First-principles data

## rock salt Al0.75Sc0.25N with C on 2.08% of the anion sites and O on 2.08% of the anion sites, stress-free, one quasi-random Al36Sc12CN46O cell
r2SCAN+rVV10 results
volume per cation site: 18.19 Å³